- V3In2Sn5 [Cmmm, no. 65]: r²SCAN formation energy -0.05 eV/atom
- K5TiWO2F11 [Cm, no. 8]: r²SCAN formation energy -3.14 eV/atom